Formula	Symmetry	Case	Theory	E(ε) − E(0) [meV/atom]	Mean in-plane stress (negative in compression) [GPa]
rhombohedral Al₂As₅BGa₂	R3m	+1.5% biaxial strain in the (10-10) plane, other dimensions held	DFT (PBEsol)	5.416	2.668